At the HSE level, Cs₂KMoCl₆ [Fm3̄m] shows a formation energy of -1.8 eV/atom.